Formula & Symmetry & Case & Method & Work function φ [eV] \\
\hline
(100)-oriented tetragonal Ti₂IrSi₂ surface & P4/mbm & d_slab = 12.2 Å & HSE & 4.23 \\